Calculated properties

BaSrIrSi [R3m]; r2SCAN+rVV10; shear modulus 8.4 GPa; Young's modulus 23.0 GPa; Poisson ratio 0.37; density 5.64 g/cm³; hydrostatic bulk modulus 28.2 GPa; universal anisotropy index 9.5